First-principles data

[HLE16] Hf2N2Se (space group Immm, No. 71): calculated minimum direct band gap = 1.887 eV
[rVV10] ordered WTe0.75Se2.25 (space group P1, No. 1): volume per atom = 22.9 Å^3/atom
[DD-RSH-CAM] orthorhombic thallium monobromide: calculated largest spacing between adjacent energy levels near the Fermi level = 3.049 eV, calculated ε(lowest unoccupied) − ε(highest occupied) = 3.049 eV [lab value: TlBr (CsCl type, Pm-3m): band gap = 2.68 eV (indirect)]
[GGA-PBEsol] MgPtAgGa (space group F-43m), Cd substituting for Mg, 1 in 8: substitutional energy = 0.99 eV